First-principles data

Compound & Space group & Case & Method & Remark & Result \\
\hline
clean W(110) surface & - & reaction Hf(NMe2)4 → Hf(NMe2)3* + NMe2* (Hf(NMe2)4 = tetrakis(dimethylamido)hafnium) at a full inhibitor layer of C6H6 (bound by C6H6 → C6H5* + ½ H2; 2.7 per nm²), in-plane cell area 1.48 nm², pressure of the gas 10 Pa & transition-state theory on optB88-vdW//r2SCAN+rVV10 & not checked against measurements; from a constrained structure, not a true saddle; the final products' energy is unknown; the inhibitors move aside, over an unknown barrier; with estimated vibrations & log10 of the net rate per site in s⁻¹, ignoring competing reactions (150 °C) -29.9; log10 of the net rate per site in s⁻¹, ignoring competing reactions (250 °C) -25.5; log10 of the net rate per site in s⁻¹, ignoring competing reactions (350 °C) -22.5 \\
vacuum-separated ZrO$_2$ (111) slab containing 5 cation planes and constructed from the cubic structure (space group Fm-3m) & - & at +1.5% biaxial strain, bare, held to its symmetry & r2SCAN+rVV10 & not checked against measurements; keeps its phase only while its symmetry is held & mean bond length in cation layer 1 (counted from the surface, mean of both faces) 2.209 Å; mean bond length in cation layer 2 (counted from the surface, mean of both faces) 2.203 Å; mean bond length in cation layer 3 (counted from the surface, mean of both faces) 2.212 Å \\
cubic zinc-blende Al$_{0.75}$Sc$_{0.25}$N with 8.33% of the cations substituted by Gd & - & σ = 0, single SQS configuration, Al$_{32}$Sc$_{12}$Gd$_4$N$_{48}$ & r2SCAN+rVV10 & not checked against measurements & energy relative to the wurtzite phase 114.4 meV per formula unit \\
Si(100)-(2×1), with one OH and one H on each dimer, and every OH on the same side of the row & - & B atom (in BCl2; bonded to 2 Cl, and to O of the surface) of reacted BCl3 (split into BCl2HO (with OH from the slab, with no bond to the surface) and Cl (on Si)), coverage 0.85 per nm² & PBEsol ΔSCF on r2SCAN+rVV10 geometries & not checked against measurements; other products may be lower & core-level B 1s binding-energy shift (relative to B bonded to 3 Cl in gaseous BCl3) -2.52 eV \\
hydroxylated ($\bar{1}$11) surface of monoclinic HfO$_2$ with 2.3 terminal and 2.3 bridging OH groups per nm² & - & Hf atom (bonded to O and 11 C, and to O of the surface) of intact adsorbed Hf(MeCp)2Me(OMe), coverage 0.76 × 10¹⁴ cm⁻² & PBEsol ΔSCF on r2SCAN+rVV10 geometries & its lab check passed, but had no case like this; its calibration, in a metal, may not carry over; less sure for a transition metal in a compound & core-level Hf 4f7/2 binding energy (from the vacuum level of the adsorbate-free surface, calibrated to one measured line) 20.79 eV \\
dual cation-doped m-HfO$_2$ (P21/c) with La on 12.5% and Ge on 6.25% of cation sites and charge-compensating vacancies on 3.12% of O sites & - & σ = 0, single SQS configuration, Hf$_{26}$La$_4$Ge$_2$O$_{62}$ & DFT-LDA & - & mean static permittivity (at fixed strain) 19.1; lowest principal static permittivity (at fixed strain) 16.0; middle principal static permittivity (at fixed strain) 20.2; highest principal static permittivity (at fixed strain) 21.2 \\
polar orthorhombic Hf$_{0.5}$Zr$_{0.5}$O$_2$ (space group Pca2₁) & - & (001) film, 0% biaxial strain, Hf$_{16}$Zr$_{16}$O$_{64}$ SQS cell, homogeneous polarization switching via the tetragonal phase & HSE06 on r2SCAN+rVV10 geometries & not checked against measurements & switching barrier 61.9 meV per formula unit \\
OH-terminated amorphous SiO$_2$ (4.1 OH nm⁻²) & - & band of the rock of CH3 bonded to N (the 2nd highest in wavenumber of 6 such; one mode per cell) at the reacting site after the step O-H* + SiMe2(NMe2)2 → O-SiMe(NMe2)2* + CH4, simulation cell of 1.5 nm² & r2SCAN+rVV10 & not checked against measurements; one small patch, and a learned potential made the glass; the product may have lower forms & infrared intensity (per cell, field normal to the surface) 23 km/mol \\
an isolated pair of neutral B and Sn atoms & - & lowest electronic state found, classical scattering by the repulsive part of the potential, Sn striking B at rest, by laboratory energy & scalar-relativistic r2SCAN & not checked against measurements & nuclear stopping cross section (at 1198 eV) 481 eV Å²; nuclear stopping cross section (at 3594 eV) 807 eV Å²; nuclear stopping cross section (at 11981 eV) 1250 eV Å²; nuclear stopping cross section (at 35944 eV) 1590 eV Å² \\
cubic Mo & Im$\bar{3}$m, #229 & (3 2 $\bar{1}$) surface plane, miscut from (110), without reconstruction & r2SCAN+rVV10 on rescaled PBEsol geometries & not checked against measurements & work function 4.29 eV \\
wurtzite AlN alloyed with In at 16.7% of the cation sites & - & unstressed, one Al$_{40}$In$_8$N$_{48}$ SQS, uniform polarity inversion across the flat-layer hexagonal state & DFT-LDA & not checked against measurements & switching barrier 283.1 meV per formula unit; energy of the reversed state relative to the start, with the dopants left in place 0.2 meV per formula unit; spontaneous polarization (half the charge switched along c) 132.1 μC/cm² \\
dissociation of adsorbed CNH into adsorbed CN and H on the Ni/Si-terminated NiSi(111) surface & - & - & harmonic transition-state theory on r2SCAN+rVV10//rev-vdW-DF2 & the same calculation in rev-vdW-DF2 missed its lab check on barriers & log10 of the forward rate constant in s⁻¹ (200 °C) 1.7; log10 of the forward rate constant in s⁻¹ (300 °C) 3.7; log10 of the forward rate constant in s⁻¹ (400 °C) 5.1; log10 of the backward rate constant in s⁻¹ (300 °C, per site at unit coverages) 0.8 \\
reaction CuO(dmap)* → CuO* + dmap* on Cu(111) & - & dmap: 1-dimethylamino-2-propoxide & RPBE//rev-vdW-DF2 & - & activation barrier from the adsorbed reactant 0.89 eV \\
silicon (space group Fd-3m) substitutionally doped with antimony to 7.7×10²⁰ atoms/cm³ (1.56 atomic percent) & - & periodic dopants in charge state q = 0, undoped lattice parameters from r2SCAN, w/o SOC & HSE06 on r2SCAN geometries & this method missed its lab check & theoretical change in the band gap (undoped host with as many electrons in jellium) -0.024 eV; optical effective mass (undoped host with as many electrons in jellium) 0.351 m_e; unscreened plasma energy (undoped host with as many electrons in jellium) 1.75 eV \\
atomic O adsorbed on Si-terminated C49-TiSi2(021) (axes a < c < b) & - & - & rev-vdW-DF2 & - & shortest bond from adsorbate O to surface Si 1.70 Å; shortest bond from adsorbate O to surface Ti 2.11 Å \\
second intermediate in the aqueous cleavage of the Si-Si bond of Si(SiH3)2(OH)-SiH3 (a cluster model of silicon) by HO2⁻ (keeping its O-O bond) & - & 3 further explicit waters, etchant at 1 mol/L, associative path; at this point: with the bond broken and a new group on the center & B3LYP-D4/C-PCM & - & Si-Si distance (bond to the leaving group) 4.162 Å \\
zinc-blende Si$_{0.5}$Ge$_{0.5}$ & F$\bar{4}$3m, #216 & point defect Zn$_\text{Si}$, chemically ordered alloy, most stable configuration at every charge state & r²SCAN & not checked against measurements & relaxation volume (charge -2, Fermi level at the valence band top) 2.7 Å³; relaxation volume (charge -2, Fermi level at the conduction band bottom) 8.3 Å³; slope of the formation energy with tensile biaxial strain in the (001) plane (charge -2, Fermi level at the valence band top) -18 meV/%; slope of the formation energy with tensile strain under uniaxial stress along [110] (charge -2, Fermi level at the valence band top) -9 meV/% \\
the reaction RuH2(PF3)2* → RuH(PF3)2* + H* on Ru(0001) & - & - & optB88-vdW//rev-vdW-DF2 & the same calculation in rev-vdW-DF2 missed its lab check; a ligand is bound by another atom than usual & activation barrier from the adsorbed reactant 0.18 eV \\
amorphous mixed oxide of indium, gallium and zinc in the atomic proportions 2:1:2 & - & H atom (neighbours In at 1.75 Å (which has 4 O); nearest O at 2.89 and 2.96 Å) at an O vacancy holding one H (charge +1; as H on metal; the missing O was bonded to 2 In and 2 Zn; nearest metals In at 2.1 Å, In at 2.3 Å, Zn at 2.5 Å, Zn at 3.1 Å and In at 3.7 Å) & HSE06 on r2SCAN geometries & such values missed their lab check, which had only other elements; a learned potential made the glass & quadrupole coupling C_Q of ²H 0.058 MHz; field-gradient asymmetry η 0.06 \\
amorphous mixed oxide of indium, gallium and zinc in the atomic proportions 2:1:3 & - & O atom (bonded to 2 In and 2 Zn; 3.11 Å from the defect) at interstitial H (charge -1; as a hydroxyl; nearest metals In at 2.5 Å, Zn at 2.7 Å, In at 2.8 Å, In at 2.8 Å and In at 3.1 Å) & HSE06 on r2SCAN geometries & such values missed their lab check; a learned potential made the glass; it may ionize in a larger cell; metals trap two of the electrons, and in HSE06 such forms are almost never as stable as charge +1; includes a lasting rearrangement of the glass & quadrupole coupling C_Q of ¹⁷O -3.64 MHz \\
InGaZnO$_4$ (amorphous, low density, 4.75 g/cm³) & - & In atom (bonded to 5 O; to 4 O without the defect; 3.82 Å from the defect) at interstitial H (charge -1; as H on metal; nearest metals Ga at 1.6 Å, Ga at 2.0 Å, Ga at 2.8 Å, Zn at 3.3 Å and In at 3.4 Å) & HSE06 on r2SCAN geometries & such values missed their lab check, which had only other elements; a learned potential made the glass; usually not the lowest form at this charge & quadrupole coupling C_Q of ¹¹⁵In 272 MHz \\
dissociation of adsorbed Ta(CH$_3$)$_3$Cl$_2$ into Ta(CH$_2$)(CH$_3$)$_2$Cl$_2$* and H* on Si-terminated TaSi$_2$(10$\bar{1}$2) & - & - & optB88-vdW//rev-vdW-DF2 & the same calculation in rev-vdW-DF2 missed its lab check; the barrier may be too low, as DFT didn't follow the whole path & activation barrier from the adsorbed reactant 0.53 eV; energy of the transition state relative to the gas-phase reactant -0.55 eV \\
[Fe(C$_2$O$_4$)$_2$(H$_2$O)$_2$]⁻(aq) & - & octahedral, sextet, ligand bound by 4 carboxyl O; ligand, in any protonation state: oxalate & ωB97M-V/SMD//B3LYP-D4 with no outer waters & - & intrinsic atomic orbital charge on Fe 1.91 e; mean intrinsic atomic orbital charge per oxalate ligand -1.57 e; mean intrinsic atomic orbital charge per water ligand 0.11 e; intrinsic atomic orbital charge on the most positive H 0.445 e; spin population on Fe 4.32 \\
MnO(OH)⁻(g) → MnO(g) + OH⁻(g) & - & - & ωB97M-V//ωB97X-D3(BJ) & not checked against measurements & dissociation energy at 0 K 4.00 eV \\
gas-phase dissociative electron attachment e⁻ + MeOCH2CH2OMe → CH2OMe⁻ (rearranged) + CH2OMe & - & parent molecule: 1,2-dimethoxyethane & CCSD(T)//ωB97X-D3(BJ) & not checked against measurements & thermochemical threshold energy at 0 K 1.70 eV \\
monoclinic ordered Hf$_{0.5}$Zr$_{0.5}$O$_2$ & Pc, #7 & point defect Ga$_\text{Hf}$, polar orthorhombic phase, Hf and Zr in alternate (001) planes, charge -2, spin 1/2, about C1 symmetry, nucleus: Hf with 7 O at 2.01 to 2.28 Å, 3.57 Å from the atom with the most spin & HSE & this charge is never the stable one & net spin on the atom (in its Voronoi cell) 0.011 electrons; net d spin on the atom (in its PAW sphere) 0.011 electrons \\
H$_2$ adsorbed on the mixed aluminum/nickel-terminated (110) face of NiAl already covered with 8.5 chlorine atoms per square nanometer & - & A = 0.94 nm² & optB88-vdW//rev-vdW-DF2 & the same calculation in rev-vdW-DF2 missed its lab check on clean surfaces & adsorption energy (negative if bound) -0.06 eV; change in adsorption energy from the clean surface (positive if weaker) -0.01 eV \\
N_O defect in a-In-Ga-Zn-O with a cation ratio of In:Ga:Zn = 1:1:2 & - & O site, d(Ga–O) = 1.86, 1.88 Å and d(Zn–O) = 1.99 Å in the defect-free cell & HSE06 (relaxed in HSE06) & a learned potential made the glass; not checked against measurements, and a related check on crystals missed; one site in one model; includes a lasting rearrangement of the glass & transition level below conduction band (+1/0) 1.62 eV; transition level above valence band (+1/-1) 1.24 eV; transition level above valence band (+1/0) 0.84 eV \\
wurtzite AlN(0001) capacitor with short-circuited Ta(110) electrodes & - & 8 cation planes thick, bcc Ta strained to fit the film, abrupt single-domain model, at the interface that the polarization points toward & r2SCAN+rVV10 & not checked against measurements & areal density of contacts from the film's Al to the electrode's Ta 36.0 per nm²; shortest length of contacts from the film's Al to the electrode's Ta 2.90 Å; mean length of contacts from the film's Al to the electrode's Ta 3.07 Å \\
unsupported w-ZnO(0001) film (P6_3mc, 3 cation layers) & - & 2×2 surface unit cell (36 Å²) with 2 each of OH⁻ and H⁺ adsorbed on the positive and negative sides, respectively & r2SCAN+rVV10 & the same calculation in HSE06 missed its lab check; sensitive to the arrangement of H; the k-mesh can miss a band edge & ionisation energy (from the bulk band edge, polarization's positive face) 4.15 eV; ionisation energy (from the bulk band edge, polarization's negative face) 4.99 eV \\
(001)-oriented polar orthorhombic Hf$_{0.5}$Zr$_{0.5}$O$_2$ (space group Pca2_1) between short-circuited (110)-oriented tungsten electrodes & - & 8 cation planes thick, ordered alloy, bcc W strained to fit the film, abrupt single-domain model, polarization counted from cubic fluorite, with 1/2 H added for each outermost cation at its top interface, polarized away from the top interface, at the interface that the polarization points toward & r2SCAN+rVV10 & not checked against measurements & areal density of contacts from the film's O to the electrode's W 8.8 per nm²; shortest length of contacts from the film's O to the electrode's W 2.01 Å; mean length of contacts from the film's O to the electrode's W 2.09 Å; areal density of contacts from the film's Zr to the electrode's W 15.1 per nm²; shortest length of contacts from the film's Zr to the electrode's W 2.82 Å; mean length of contacts from the film's Zr to the electrode's W 3.26 Å \\
reaction Rh(acac)(cod)* + H* → Rh(cod)* + Hacac* on Rh(111) & - & Hacac: acetylacetone (enol), acac: acetylacetonate, cod: 1,5-cyclooctadiene & optB88-vdW//rev-vdW-DF2 & the same calculation in rev-vdW-DF2 missed its lab check; the path may rise further; a lower path, on which other bonds change too, may exist; only an estimate, as no saddle converged & activation barrier from the separately adsorbed reactants 1.54 eV \\